HSE06 ΔSCF on r2SCAN+rVV10 geometries gives an F atom (bonded to Hf of the surface) of reacted MoF6 (split into F4Mo (on Hf and O) and 2 × F (on Hf)) on clean m-HfO2(001) (coverage 0.95 × 10¹⁴ cm⁻²) (remark: its lab check passed, but had no case like this; the surface is metastable, as it has a lower form; other products may be lower) a F 1s binding energy (referenced to the vacuum level of the adsorbate-free surface, calibrated to one measured line) of 689.68 eV.